DFT results

When TiS (P63/mmc) is measured, the formation enthalpy is -65 kcal/mol, or -1.41 eV/atom (298 K).
Task: estimate the r2SCAN meta-GGA result for hexagonal titanium monosulfide (space group P63mc) (remark: doubtful: it includes the strain energy of another functional's geometry).
Answer: formation energy per atom -1.14 eV per atom